Computed values

Formula, Space group, System, lab value, Functional, Remark, Electron work function [eV]
Ba2MgSn6, "P-3m1, trigonal", "(11-20) surface, 13.9-Å-thick slab", -, DFT (PBEsol), -, 3.88
In3AsS2, "Immm, orthorhombic", "(100) surface, 7.9-Å-thick slab", -, DFT (LDA), doubtful, 4.81
Ca2Ir2In, -, "slab model of the (100) surface, thickness: approx. 10 Å, indexing: ordered cell, substitution: Sr for outermost Ca", -, DFT (r2SCAN), -, 2.44
Sr4RhAg2, -, "slab model of the (110) surface, ca. 13 Å thick, in the ordered crystal's own setting", -, BEEF-vdW, -, 2.81
Li2NiIn, "F-43m, cubic", "(110) surface, 6.5-Å-thick slab", -, DFT (r2SCAN), -, 3.67
ZrTaCoSi2, "I-4m2, tetragonal", "(100) surface, 5.7-Å-thick slab", -, DFT (r2SCAN), doubtful, 4.19
LaNi2SnP, P4/nmm, "(100) surface, 8.5 Å film", -, hybrid DFT (HSE06), -, 3.91
Zr3CoAl3Sn2, "P-62m, hexagonal", "(10-10) surface, 6.0-Å-thick slab", -, DFT (r2SCAN), -, 3.65
Ag3Te, "P63/mmc, hexagonal", "(0001) surface, 7.1-Å-thick slab", -, r2SCAN+SOC, -, 4.13
Ca4YSe5, "I4/mmm, tetragonal", "(001) surface, 14.6-Å-thick slab", -, DFT (r2SCAN), -, 2.42
CrMnIrSi, F-43m, "(110) surface, 4.1 Å film", -, hybrid DFT (HSE06), -, 4.29
Nb3WSe8, "Cm, monoclinic", "ultrathin sheet, 2-layer slab", -, OFR2, -, 5.46
MgRh2, P63/mmc, "(10-10) surface, 13.2 Å film", -, HSE12, -, 3.86
CrSi, P4/nmm, "(100) surface, 10.5 Å film", CrSi (P213): work function 3.47 eV (298 K), r2SCAN+SOC, doubtful, 4.69
VO, "R-3m, rhombohedral", "(11-20) surface, 6.6-Å-thick slab", -, hybrid DFT (HSE06), -, 3.80
LaY4Al5, P4/mmm, "(101) surface, 10.6 Å film", -, r2SCAN+SOC, -, 3.40
Sc3SeS2, "Immm, orthorhombic", "(100) surface, 3.7-Å-thick slab", -, DFT (LDA), -, 3.23
Rb2TcBr2I4, "C2/m, monoclinic", "(001) surface, 12.6-Å-thick slab", -, DFT (LDA), doubtful: a label or description may not fit the structure that was computed, 5.08
RhPd, "P3m1, trigonal", "(11-20) surface, 8.1-Å-thick slab", -, optB88-vdW, -, 5.02
NbPdSi, "Pnma, orthorhombic", "(010) surface, 7.5-Å-thick slab", -, r2SCAN+D3(BJ)-ATM, -, 4.39
Ti2ZrMoSe8, -, "neutral v_Ti in a sheet, periodic cell with 24 atoms", -, DFT (PBEsol), -, 5.51
NiCu2Al2, -, "slab model of the (0001) surface, ca. 10 Å thick, in the ordered crystal's own setting", -, DFT (PBEsol), -, 4.24
RhSn4, "P4/nbm, tetragonal", "(101) surface, 8.5-Å-thick slab", -, DFT (LDA), -, 4.53
Ca3Mg4, I4/mmm, "(101) surface, 7.4 Å film", -, DFT (PBEsol), -, 3.12